DFT results

PET-OMat-S (machine-learned potential) predicts that HfZrCl8 in P2 (remark: doubtful: it includes the strain energy of another functional's geometry) has an energy of mixing from HfCl4 and ZrCl4 in the P2/c structure of -0.522 meV/atom.